DFT results

At the r²SCAN+U level, MnF3 (space group P21/c) shows a theoretical least direct gap of 0.69 eV.

According to HSE06, Cs2Pb3S4 (space group Ibam) has a theoretical least direct gap of 1.86 eV.

According to HSE06, ErS2 (space group P21/c, no. 14) (remark: 4f levels left out) has a theoretical least direct gap of 1.93 eV.

At the PBE level, Mn3ZnCuO8 (space group Cm, no. 8) shows a theoretical least direct gap of 0.54 eV.

According to HSE06, Cu2Sr5F12 (space group C2/m, no. 12) has a theoretical least direct gap of 3.21 eV.

According to HSE06, Ga2ZrI6 (space group P-31m) has a theoretical least direct gap of 1.64 eV.

According to HSEsol, AlMg2KS4 (space group I-42m, no. 121) has a theoretical least direct gap of 3.98 eV, a density of 2.23 g/cm³ and an energy above competing phases of 109 meV/atom.

According to HSE06, Ta2LuKO7 (space group I-4m2, no. 119) has a theoretical least direct gap of 4.42 eV, a density of 7.68 g/cm³ and an energy above competing phases of 48 meV/atom.

At the HSE06 level, CuNa2KO2 (space group I4mm, no. 107) shows a theoretical least direct gap of 3.74 eV.

According to rev-vdW-DF2, AuAgCl4 (space group I4/m, no. 87) has a theoretical least direct gap of 0.51 eV.

According to HSE06, Cu2YNaO4 (space group P21/m, no. 11) has a theoretical least direct gap of 3.38 eV.

At the PBE0 level, CsSbF6 (space group P3m1, no. 156) shows a theoretical least direct gap of 8.81 eV, a density of 3.24 g/cm³ and an energy above competing phases of 10 meV/atom.

According to HSE06, MnBe2O3 (space group Imm2, no. 44) has a theoretical least direct gap of 4.68 eV.

According to r²SCANh, ZrMgCu2O4 (space group C2/m, no. 12) has a theoretical least direct gap of 2.97 eV and a density of 5.06 g/cm³.

At the HSE06 level, Al2BeSiP4 (space group Pc, no. 7) shows a theoretical least direct gap of 2.29 eV.

According to HSE06, MnRb2Te2 (space group Ibam, no. 72) has a theoretical least direct gap of 3.29 eV.

According to r²SCAN+U, HfCoF6 (space group R-3m, no. 166) has a theoretical least direct gap of 4.10 eV.

At the HSE06 level, RaTe2 (space group C2/c, no. 15) shows a theoretical least direct gap of 1.06 eV.

At the r²SCAN+U level, FeLi3SiO5 (space group C2, no. 5) shows a theoretical least direct gap of 2.95 eV.

At the HSE06 level, Mg3Cu2S4 (space group R-3m, no. 166) shows a theoretical least direct gap of 2.89 eV.

According to r²SCAN+rVV10, PbSiO3 (space group R-3, no. 148) has a theoretical least direct gap of 3.61 eV.

At the r2SCAN level, VCr4MgS8 (space group P2/m, no. 10) shows a theoretical least direct gap of 1.12 eV.

According to PBEsol, FeRb2F4 (space group I4/mmm, no. 139) has a theoretical least direct gap of 0.35 eV.

According to r²SCAN+U, Ru2MnBa3O9 (space group P-3m1, no. 164) has a theoretical least direct gap of 1.14 eV.